Computed values

amorphous In-Ga-O with In:Ga = 1:2, In atom (bonded to 6 O at 2.10 to 2.50 Å), quenched structure 6, no defects by LAK on r2SCAN geometries (remark: such values missed their lab check, which had only other elements; a learned potential made the glass) => ¹¹⁵In C_Q 173 MHz